First-principles data

Calculations on monoclinic In3Ga3AlBN8 (Cm) with DFT-PBE (remark: doubtful: the cell and its end members may not have kept one structure) yield an energy of mixing from In3Ga3Al2N8 and In3Ga3B2N8 in the Cm structure of 40.69 meV/atom.